Computed values

[GGA-PBEsol] amorphous HfO2 surface carrying 6.7 × 10¹⁴ OH/cm², band of the antisymmetric Hf-O stretch of O bonded to two Hf (mixed with the antisymmetric Hf-O stretch of OH bonded to two Hf; one mode per cell) at the reacting site after the step O-H* + O-HfCl3* → (O)2HfCl2* + HCl (earlier: HfCl4 binds at O-H and loses Cl as HCl), lateral cell size 1.2 nm² (remark: such values missed their lab check in r2SCAN+rVV10; one small patch, and a learned potential made the glass; the product may have lower forms): ω_harm = 638 cm⁻¹